DFT results

compound  symmetry  case  theory  remark  result
ordered In₀.₂₅Al₀.₇₅P₀.₂₅As₀.₇₅  Pmm2  lead at the indium position, site fraction 1/4  vdW-DF-C09  doubtful: it includes the strain energy of another functional's geometry  substitutional energy 1.47 eV
Hf₃Pt₂NiAl₃  P6̄2m  (101̄0) slab, 6.1 Å slab  DFT-LDA  doubtful  N(E) within ~0.2 eV of EF 0.862 states/eV per atom
LaPt₆Ga₄  P6̄m2  mercury at the gallium position (9-fold site), site fraction 1/12  HISS  -  N(E) within ~0.4 eV of EF 0.331 states/eV per atom
Ni2Cu4Al9  P-3m1  neutral Al-on-Cu antisite (next to 8 Al and 3 Cu), 45-atom cell, from the pure elements  BLYP  doubtful: it includes the strain energy of another functional's geometry  defect formation energy 2.27 eV
Mg₈Ni₅PdCu₂  P2/m  -  r2SCAN meta-GGA  -  ρ 5.222 g/cm3; ⟨dNN⟩ 2.630 Å; length of lattice vector a 7.514 Å; b-axis length 4.318 Å; unit cell dimension c 7.517 Å; β (conventional cell) 109.8 deg
CoCu₂  Fm3̄m  (1 1 1) slab, 9.4 Å slab  DFT (PBEsol)  -  ⟨dNN⟩ 2.321 Å; film thickness (nucleus to nucleus) 7.355 Å; min. internuclear distance 2.272 Å
IrCo₅Al₂  Amm2  neutral iridium-site vacancy, 32-atom host supercell  DFT (PBEsol)  -  N(E) within ~0.4 eV of EF 1.272 states/eV per atom; electron spin polarization in an energy window around EF -58.82 %; total spin moment per cell 27.21 μB; largest local magnetic moment (spin contribution) 1.466 μB
Fe₅WSi₄  -  thin (110)-oriented layer, ~8 Å thick, indexed on the ordered crystal's axes, outermost Fe replaced by Cr  DFT (PBEsol)  doubtful  N(E) within ~0.2 eV of EF 0.801 states/eV per atom; electron spin polarization in an energy window around EF -5.37 %; largest local magnetic moment (spin contribution) 1.843 μB
LuH₂O₂Cl  P2₁/m  (0 1 0) slab, 5.2 Å slab  HSE12  -  calculated band gap 6.26 eV
SrAuAs  P6₃/mmc  germanium at the arsenic position, site fraction 1/8  HSE06 hybrid DFT  -  calculated energy gap between occupied and unoccupied states 0.000 eV
RuRh₅Al₆  Immm  germanium at the aluminum position (next to 6 Rh and 2 Ru), site fraction 1/12  HSE06 hybrid DFT  doubtful  substitutional energy 1.67 eV
Re6Fe6Al3Ga  Fmm2  -  DFT (PBEsol)  -  magnetic moment 0.62 Bohr magnetons per atom